TaAs2SbO10 in Fmm2, at 8 GPa; r2SCAN; theoretical direct band gap 0.783 eV